Computed values

[r2SCAN-D4//PBE0-D3(BJ)] the gas-phase reaction ScCl3(NHMe2) → ScCl3 + HNMe2 (remark: not checked against measurements): BDE_298 = 170.7 kJ/mol